Formula & Symmetry & Functional & Compression modulus [GPa] \\
\hline
La10Se19 & P4_2/n & r²SCAN+rVV10 & 70 \\
Ca2Hf3O8 & C2/m & r2SCAN & 126 \\
Nd2GeS & C2/c & r2SCAN & 72 \\
CaPt2Zn4 & I4/mmm & r2SCAN & 125 \\